r2SCAN+rVV10 with HSE06 band edges predicts that substitutional N on the Sb site in AlSb [F-43m, cubic] (remark: unreliable, as a larger cell changes the relaxation energy greatly) has a structural relaxation energy after a defect of charge -1 captures a hole of 0.12 eV.

DD-r2SCAN predicts that Ge on Si's site next to a vacancy of O in α-quartz SiO2 [P3221] (net spin 1 μB at charge -1 and 0 μB at charge -2) (remark: the same atoms are lower as another defect; such values missed their lab check) has a reorganization energy in charge state -1, from the optimized geometry of charge state -2 of 1.57 eV, a Huang–Rhys factor S for relaxation in charge state -1 from the geometry of charge state -2 of 66, an effective phonon frequency ħΩ for charge state -1 in the -1/-2 configuration coordinate diagram of 20 meV, a reorganization energy in charge state -2, from the optimized geometry of charge state -1 of 1.64 eV, a Huang–Rhys factor S for relaxation in charge state -2 from the geometry of charge state -1 of 60 and an effective phonon frequency ħΩ for charge state -2 in the -1/-2 configuration coordinate diagram of 23 meV.

DD-r2SCAN gives substitutional Tc on the Ge site in rutile GeO2 (net spin 2 μB at charge +1 and 3 μB at charge 0) (remark: such values missed their lab check) a reorganization energy in charge state +1, from the optimized geometry of charge state 0 of 0.89 eV, a Huang–Rhys factor S for relaxation in charge state +1 from the geometry of charge state 0 of 12, an effective phonon frequency ħΩ for charge state +1 in the +1/0 configuration coordinate diagram of 66 meV, a reorganization energy in charge state 0, from the optimized geometry of charge state +1 of 0.96 eV, a Huang–Rhys factor S for relaxation in charge state 0 from the geometry of charge state +1 of 13 and an effective phonon frequency ħΩ for charge state 0 in the +1/0 configuration coordinate diagram of 68 meV.

HISS predicts that a pair made of substitutional Sc on the Si site and a C-site vacancy in 4H-SiC [P6_3mc, hexagonal] (on the hexagonal site of C and the quasi-cubic site of Si, net spin 0 μB at charge +1 and 1 μB at charge 0) (remark: such values missed their lab check) has a reorganization energy in charge state +1, from the optimized geometry of charge state 0 of 0.56 eV, a Huang–Rhys factor S for relaxation in charge state +1 from the geometry of charge state 0 of 12, an effective phonon frequency ħΩ for charge state +1 in the +1/0 configuration coordinate diagram of 43 meV, a reorganization energy in charge state 0, from the optimized geometry of charge state +1 of 0.52 eV, a Huang–Rhys factor S for relaxation in charge state 0 from the geometry of charge state +1 of 11 and an effective phonon frequency ħΩ for charge state 0 in the +1/0 configuration coordinate diagram of 43 meV.

HISS gives C on Si's site next to interstitial F in diamond cubic Si [Fd-3m] (net spin 0 μB at charge +1 and 1 μB at charge 0) (remark: one charge is never the lowest (negative U); such values missed their lab check) a reorganization energy in charge state +1, from the optimized geometry of charge state 0 of 0.26 eV, a Huang–Rhys factor S for relaxation in charge state +1 from the geometry of charge state 0 of 7.3, an effective phonon frequency ħΩ for charge state +1 in the +1/0 configuration coordinate diagram of 36 meV, an effective phonon frequency ħΩ for charge state 0 in the +1/0 configuration coordinate diagram of 24 meV and a 0 K emission peak width (FWHM) for capture of a VBM hole by the 0 charge state of 0.24 eV.

HISS predicts that substitutional Ga on the Sn site in rutile SnO2 [P4_2/mnm, tetragonal] (net spin 1 μB at charge 0 and 0 μB at charge -1) (remark: such values missed their lab check) has a reorganization energy in charge state 0, from the optimized geometry of charge state -1 of 1.39 eV, a Huang–Rhys factor S for relaxation in charge state 0 from the geometry of charge state -1 of 43, an effective phonon frequency ħΩ for charge state 0 in the 0/-1 configuration coordinate diagram of 28 meV, a reorganization energy in charge state -1, from the optimized geometry of charge state 0 of 1.45 eV, a Huang–Rhys factor S for relaxation in charge state -1 from the geometry of charge state 0 of 42 and an effective phonon frequency ħΩ for charge state -1 in the 0/-1 configuration coordinate diagram of 31 meV.

HISS gives a pair made of substitutional C on the O site and substitutional La on the Hf site in monoclinic HfO2 (on the O site with 4 Hf neighbours at a mean 2.20 Å, net spin 0 μB at charge -1 and 1 μB at charge -2, in a metastable form at charge -2) (remark: a lower electronic state was found; from an extrapolated curve; such values missed their lab check) a reorganization energy in charge state -2, from the optimized geometry of charge state -1 of 2.98 eV and a Huang–Rhys factor S for relaxation in charge state -2 from the geometry of charge state -1 of 97.

DFT-HSE06 predicts that substitutional F on the O site in sinoite (Si2N2O) (net spin 0 μB at charge +1 and 1 μB at charge 0) (remark: one charge is never the lowest (negative U); from an extrapolated curve; such values missed their lab check) has a reorganization energy in charge state 0, from the optimized geometry of charge state +1 of 3.19 eV.

DD-r2SCAN predicts that substitutional Re on the Ga site in cubic GaP (net spin 1 μB at charge +1 and 0 μB at charge 0) (remark: such values missed their lab check) has a reorganization energy in charge state +1, from the optimized geometry of charge state 0 of 0.09 eV, a Huang–Rhys factor S for relaxation in charge state +1 from the geometry of charge state 0 of 3.3, an effective phonon frequency ħΩ for charge state +1 in the +1/0 configuration coordinate diagram of 24 meV, a reorganization energy in charge state 0, from the optimized geometry of charge state +1 of 0.09 eV, a Huang–Rhys factor S for relaxation in charge state 0 from the geometry of charge state +1 of 3.3 and an effective phonon frequency ħΩ for charge state 0 in the +1/0 configuration coordinate diagram of 25 meV.

DD-r2SCAN predicts that substitutional Ag on the In site in zincblende InP [F-43m, cubic] (net spin 1 μB at charge -1 and 0 μB at charge -2) (remark: such values missed their lab check) has a reorganization energy in charge state -1, from the optimized geometry of charge state -2 of 0.12 eV, a Huang–Rhys factor S for relaxation in charge state -1 from the geometry of charge state -2 of 7.9, an effective phonon frequency ħΩ for charge state -1 in the -1/-2 configuration coordinate diagram of 12 meV, a reorganization energy in charge state -2, from the optimized geometry of charge state -1 of 0.13 eV, a Huang–Rhys factor S for relaxation in charge state -2 from the geometry of charge state -1 of 8.4 and an effective phonon frequency ħΩ for charge state -2 in the -1/-2 configuration coordinate diagram of 13 meV.

HISS predicts that substitutional Ti on the Al site in zincblende AlAs (net spin 0 μB at charge +1 and 1 μB at charge 0) (remark: such values missed their lab check) has a reorganization energy in charge state +1, from the optimized geometry of charge state 0 of 0.21 eV, a Huang–Rhys factor S for relaxation in charge state +1 from the geometry of charge state 0 of 7.6, an effective phonon frequency ħΩ for charge state +1 in the +1/0 configuration coordinate diagram of 26 meV, a reorganization energy in charge state 0, from the optimized geometry of charge state +1 of 0.22 eV, a Huang–Rhys factor S for relaxation in charge state 0 from the geometry of charge state +1 of 7.7 and an effective phonon frequency ħΩ for charge state 0 in the +1/0 configuration coordinate diagram of 27 meV.

DFT-HSE06 gives substitutional C on the O site in sapphire (Al2O3) (net spin 0 μB at charge +6 and 1 μB at charge +5, in a metastable form at charge +5) (remark: it has rearranged away from the named sites; one charge is never the lowest (negative U); the same atoms are lower as another defect; an unsure charge correction; such values missed their lab check) a reorganization energy in charge state +6, from the optimized geometry of charge state +5 of 1.78 eV, a Huang–Rhys factor S for relaxation in charge state +6 from the geometry of charge state +5 of 40, an effective phonon frequency ħΩ for charge state +6 in the +6/+5 configuration coordinate diagram of 38 meV, a reorganization energy in charge state +5, from the optimized geometry of charge state +6 of 1.88 eV, a Huang–Rhys factor S for relaxation in charge state +5 from the geometry of charge state +6 of 39 and an effective phonon frequency ħΩ for charge state +5 in the +6/+5 configuration coordinate diagram of 42 meV.